Calculated properties

Within r2SCAN+rVV10, a wurtzite-type AlN(0001) capacitor with O-terminated IrO2(101) electrodes at zero bias (8 cation planes thick, rutile IrO2 strained to fit the film, single domain, polarized from bottom to top, with one N moved from the film's outermost layer into the electrode at the top interface, one per 50 Å², neutral cell, planes counted from the interface that the polarization points away from) (remark: not checked against measurements; an electrode reconstructed; the vacancy moved or changed its form; the defect is spread over several sites) is found to have a defect-induced band shift relative to the Fermi level in cation plane 7 of -0.38 eV and a defect-induced band shift relative to the Fermi level in cation plane 8 of -0.20 eV.